## interstitial-type H defect near the boundary of non-crystalline Al₂O₃ on non-crystalline SiO₂, 1.5 Å deep in the amorphous Al₂O₃ measured from interface #1, number of bonds: 1 to O for charge +1 e, 2 to Al for charge -1 e
HSE results
remark: one site in one model; shallow levels aren't counted; its depth differs with its charge
lowest-formation-energy charge state with the Fermi level at the valence band edge of amorphous Al₂O₃: 1 e
stable charge state with the Fermi level at the conduction band minimum of a-Al₂O₃: -1 e